Simulation summary

We ran r²SCAN+rVV10 on (Ca, Ta)-codoped w-AlN with Ca on 16.7% and Ta on 8.33% of cation sites (stress-free, single Al36Ca8Ta4N48 special quasirandom structure, collective polarization reversal through the hexagonal-BN-like intermediate) and found that its mean anion displacement relative to the cations is 1.173 Å and its effective charge of an anion over its travel is -3.04 e.
When Pca2₁ ZrO2 with 6.25% Gd on cation sites, compensated by vacancies on 1.56% of O sites (film orientation (001), biaxial strain 0%, one Zr30Gd2O63 SQS, switching path: uniform, via tetragonal) is calculated with r²SCAN+rVV10, the mean anion displacement relative to the cations is 0.521 Å and the effective charge of an anion over its travel is -1.99 e.
We ran r²SCAN+rVV10 on wurtzite Al0.67Sc0.33N with substitutional Ti (2.08% of cations) and substitutional C (2.08% of anions) (stress-free, single Al31Sc16TiCN47 special quasirandom structure, collective polarization reversal through the hexagonal-BN-like intermediate) and found that its mean anion displacement relative to the cations is 1.025 Å and its effective charge of an anion over its travel is -3.04 e.
When polar orthorhombic (Pca21) Hf0.5Zr0.5O2 with Gd on 6.25% of the cation sites and compensating vacancies on 1.56% of the O sites ((001) film at +3% biaxial strain, one quasi-random Hf15Zr15Gd2O63 cell, uniform polarization reversal with oxygen crossing the cation planes, through Pbcm) is calculated with r²SCAN+rVV10, the mean anion displacement relative to the cations is 0.767 Å and the effective charge of an anion over its travel is -2.10 e.
When polar orthorhombic ZrO2 (S.G. 29, Pca21), 6.25% O site vacancies, uncompensated (zero stress, Zr32O60 supercell, homogeneous switching via Pbcm with O atoms crossing the cation planes) is calculated with r²SCAN+rVV10, the mean anion displacement relative to the cations is 0.688 Å and the effective charge of an anion over its travel is -2.03 e.
We ran r²SCAN+rVV10 on Ce-doped polar orthorhombic HfO2 (Pca2₁) with Ce on 6.25% of cation sites (ε = -3% (biaxial), (111) film, Hf30Ce2O64 SQS supercell, uniform P reversal, oxygen moving across the cation planes via a Pbcm structure) and found that its mean anion displacement relative to the cations is 0.662 Å and its effective charge of an anion over its travel is -2.04 e.
When polar orthorhombic (Pca21) HfO2 with uncompensated vacancies on 1.56% of the O sites ((111) film at +2% biaxial strain, Hf32O63 cell, uniform polarization reversal through the tetragonal structure) is calculated with r²SCAN+rVV10, the mean anion displacement relative to the cations is 0.547 Å and the effective charge of an anion over its travel is -1.93 e.
When polar orthorhombic (Pca21) ZrO2 with Mg on 3.12% of the cation sites and compensating vacancies on 1.56% of the O sites ((111) film at +1% biaxial strain, one quasi-random Zr31MgO63 cell, uniform polarization reversal with the polar and spacer layers swapping roles) is calculated with r²SCAN+rVV10, the mean anion displacement relative to the cations is 0.524 Å and the effective charge of an anion over its travel is -1.97 e.
When Pca2₁ ZrO2 with 6.25% Dy on cation sites, compensated by vacancies on 1.56% of O sites (stress-free, one Zr30Dy2O63 SQS, homogeneous ferroelectric reversal, oxygen shifting across the cation planes via the Pbcm phase) is calculated with r²SCAN+rVV10, the mean anion displacement relative to the cations is 0.718 Å and the effective charge of an anion over its travel is -2.01 e.
We ran r²SCAN+rVV10 on Ge-doped polar orthorhombic Hf0.5Zr0.5O2 (Pca2₁) with Ge on 6.25% of cation sites (ε = +2% (biaxial), (111) film, Hf15Zr15Ge2O64 SQS supercell, uniform P reversal, oxygen moving across the cation planes via a Pbcm structure) and found that its mean anion displacement relative to the cations is 0.867 Å and its effective charge of an anion over its travel is -2.04 e.
We ran r²SCAN+rVV10 on Pca2₁ HfO2 with 3.12% Sr on cation sites, compensated by vacancies on 1.56% of O sites ((001) layer under equibiaxial strain of -1%, one Hf31SrO63 special quasi-random cell, domain-wall-free switching with interchange of spacer and polar sublayers) and found that its mean anion displacement relative to the cations is 0.554 Å and its effective charge of an anion over its travel is -1.99 e.
When Pca2₁ HfO2 with 6.25% V on cation sites and 3.12% N on anion sites (stress-free, one Hf30V2O62N2 SQS, homogeneous ferroelectric reversal, oxygen shifting across the cation planes via the Pbcm phase) is calculated with r²SCAN+rVV10, the mean anion displacement relative to the cations is 0.717 Å and the effective charge of an anion over its travel is -2.06 e.
We ran r²SCAN+rVV10 on polar orthorhombic (Pca2_1) ZrO2, Y on 6.25% of cation sites, Ge on 3.12% of cation sites, compensating O vacancies on 1.56% of O sites (fully relaxed at zero stress, one Zr29Y2GeO63 special quasirandom structure, uniform switching path that exchanges the polar and spacer layers) and found that its mean anion displacement relative to the cations is 0.495 Å and its effective charge of an anion over its travel is -1.97 e.
We ran r²SCAN+rVV10 on titanium-doped wurtzite Al0.67Sc0.33N (12.5% of the cation sites) with 4.17% compensating cation vacancies (stress-free, single Al24Sc16Ti6N48 special quasirandom structure, collective polarization reversal through the hexagonal-BN-like intermediate) and found that its mean anion displacement relative to the cations is 0.730 Å and its effective charge of an anion over its travel is -3.12 e.
We ran r²SCAN+rVV10 on polar orthorhombic (Pca2_1) Hf0.5Zr0.5O2, La on 6.25% of cation sites, Si on 3.12% of cation sites, compensating O vacancies on 1.56% of O sites (fully relaxed at zero stress, one Zr15Hf14La2SiO63 special quasirandom structure, uniform switching path that exchanges the polar and spacer layers) (remark: includes an atom's hop to another site) and found that its mean anion displacement relative to the cations is 0.539 Å and its effective charge of an anion over its travel is -1.96 e.
We ran r²SCAN+rVV10 on Pca2₁ ZrO2 with 3.12% Ba on cation sites, compensated by vacancies on 1.56% of O sites (ε = -1% (biaxial), (001) film, Zr31BaO63 SQS supercell, uniform P reversal, oxygen moving across the cation planes via a Pbcm structure) and found that its mean anion displacement relative to the cations is 0.663 Å and its effective charge of an anion over its travel is -2.00 e.
We ran r²SCAN+rVV10 on Pca2₁ Hf0.5Zr0.5O2 with 6.25% Mg on cation sites, compensated by vacancies on 3.12% of O sites (fully relaxed at zero stress, one Hf15Zr15Mg2O62 special quasirandom structure, uniform switching path that exchanges the polar and spacer layers) and found that its mean anion displacement relative to the cations is 0.493 Å and its effective charge of an anion over its travel is -1.97 e.
When polar orthorhombic (Pca21) HfO2 with N on 6.25% of the anion sites and compensating vacancies on 3.12% of the O sites (stress-free, Hf32O58N4 cell, uniform polarization reversal through the tetragonal structure) is calculated with r²SCAN+rVV10 (remark: the tetragonal structure is distorted), the mean anion displacement relative to the cations is 0.437 Å and the effective charge of an anion over its travel is -2.02 e.
When polar orthorhombic (Pca2_1) ZrO2, Y on 3.12% of cation sites, Ga on 3.12% of cation sites, compensating O vacancies on 1.56% of O sites (cell relaxed to zero stress, single Zr30YGaO63 SQS, all units switched together via the tetragonal structure) is calculated with r²SCAN+rVV10, the mean anion displacement relative to the cations is 0.454 Å and the effective charge of an anion over its travel is -1.99 e.
We ran r²SCAN+rVV10 on wz-AlN with a cation-site Lu concentration of 33.3% ((0001) film, +1% biaxial strain, Al32Lu16N48 SQS cell, homogeneous polarization switching via the h-BN-like structure) and found that its mean anion displacement relative to the cations is 1.035 Å and its effective charge of an anion over its travel is -3.04 e.
When germanium-doped wurtzite GaN (12.5% of the cation sites) with 4.17% compensating cation vacancies (stress-free, single Ga40Ge6N48 special quasirandom structure, collective polarization reversal through the hexagonal-BN-like intermediate) is calculated with r²SCAN+rVV10, the mean anion displacement relative to the cations is 1.270 Å and the effective charge of an anion over its travel is -2.98 e.
When Pca2₁ HfO2 with 3.12% Mg on cation sites, compensated by vacancies on 1.56% of O sites (film orientation (111), biaxial strain -1%, one Hf31MgO63 SQS, switching path: uniform, via tetragonal) is calculated with r²SCAN+rVV10, the mean anion displacement relative to the cations is 0.553 Å and the effective charge of an anion over its travel is -1.95 e.
We ran r²SCAN+rVV10 on Pca2₁ ZrO2 with 3.12% Ca on cation sites, compensated by vacancies on 1.56% of O sites (ε = +2% (biaxial), (001) film, Zr31CaO63 SQS supercell, uniform P reversal, oxygen moving across the cation planes via a Pbcm structure) and found that its mean anion displacement relative to the cations is 0.737 Å and its effective charge of an anion over its travel is -2.06 e.
When the ferroelectric orthorhombic phase of HfO2 with 12.5% Ce on cation sites, the dopants filling neighbouring cation layers perpendicular to [100] one after another (zero stress, Hf28Ce4O64 supercell, homogeneous switching via Pbcm with O atoms crossing the cation planes) is calculated with r²SCAN+rVV10, the mean anion displacement relative to the cations is 0.709 Å and the effective charge of an anion over its travel is -2.06 e.